Computed values

formula; system; functional; remark; result
gaseous CH2FI; name: fluoroiodomethane; ωB97M-V//ωB97X-D3(BJ); -; "weight of C-centered 2p orbitals in the fragmented anion's excess-electron orbital 83 %; weight of F-centered 2p orbitals in the fragmented anion's excess-electron orbital 11 %; ⟨r²⟩^(1/2) of the extra electron's orbital in the dissociated anion 1.1 Å"
gaseous Pd(CO)4; name: tetracarbonylpalladium; ωB97M-V//ωB97X-D3(BJ); -; "weight of C-centered 2p orbitals in the fragmented anion's excess-electron orbital 65 %; weight of O-centered 2p orbitals in the fragmented anion's excess-electron orbital 22 %; excess-electron orbital weight outside the occupied shells of the isolated atoms (dissociated anion) 13 %; ⟨r²⟩^(1/2) of the extra electron's orbital in the dissociated anion 2.5 Å"
gaseous SeH(iPr); name: hydrido(isopropyl)selenium; ωB97M-V//ωB97X-D3(BJ); the ion is at best metastable; "weight of C-centered 2p orbitals in the fragmented anion's excess-electron orbital 85 %; weight of H-centered 1s orbitals in the fragmented anion's excess-electron orbital 12 %; ⟨r²⟩^(1/2) of the extra electron's orbital in the dissociated anion 1.4 Å"
gaseous CHF2CHF2; name: 1,1,2,2-tetrafluoroethane; ωB97M-V//ωB97X-D3(BJ); the ion is at best metastable; "weight of C-centered 2p orbitals in the fragmented anion's excess-electron orbital 74 %; weight of F-centered 2p orbitals in the fragmented anion's excess-electron orbital 21 %; excess-electron orbital weight outside the occupied shells of the isolated atoms (dissociated anion) 4 %; ⟨r²⟩^(1/2) of the extra electron's orbital in the dissociated anion 1.3 Å"